Computed values

NF3 (space group R3c)
functional: hybrid DFT (HSE06)
calculated E_gap: 8.92 eV

Cs3In13As10 (space group R3m), temperature: 600, bands: hse06, carriers: holes, doping: 19
functional: AMSET without the carriers' screening of phonons (r2SCAN's bands fitted to HSE06's, with spin-orbit coupling)
S (AMSET, p = 10¹⁹ cm⁻³, T = 600 K): 461 uV/K
maximum p-type power factor at 600 K from AMSET: 19.8 μW/(cm K²)
AMSET best-axis power factor S²σ at optimal hole doping at 600 K: 20.0 μW/(cm K²)
AMSET p-type PF_best/PF_worst at 600 K and the optimal doping for the best axis: 1.0
dimensionless figure of merit at 600 K, optimized over hole concentration, for an assumed phonon thermal conductivity: 0.91